Formula & System & Functional & Center-to-ligand d_min(Cr–C) [Å] & Maximum centre-to-ligand Cr–C distance [Å] & Interatomic distance d(Cr-N) [Å] & Carbon–chromium–carbon angle [deg] & C–Cr–Cp(centroid) angle [deg] & ∠C–Cr–N [deg] \\
\hline
gaseous CrCp(CO)2(NO)⁻ & doublet, anion of: dicarbonyl(cyclopentadienyl)(nitrosyl)chromium & ωB97X-D3(BJ) & 1.810 & 2.267 & 1.806 & 84 & 125 & 95 \\